Computed values

## InIr₆Zr₅ in No. 71
r2SCAN results
states at the Fermi level: 0.62 per eV per atom

## GaKCs₂Sb₂ in No. 72
r2SCAN+rVV10 results
mean Bader basin volume (Cs): 44.0 Å³
mean Bader basin volume (K): 22.5 Å³
mean Bader basin volume (Ga): 20.5 Å³
mean Bader basin volume (Sb): 53.4 Å³